First-principles data

At the r2SCAN level, K2CaP2O6 (C2/m) shows an electron effective mass of 0.72 m_e.
According to r2SCAN, WFe3 (Fm-3m) has a NN Fe–Fe separation of 2.54 Å and a nearest-neighbour bond length d(W–Fe) of 2.54 Å.